Simulation summary

compound, space group, functional, volume [Å³/atom]
MgZn5SSe5, Pm, GGA-PBEsol, 22.4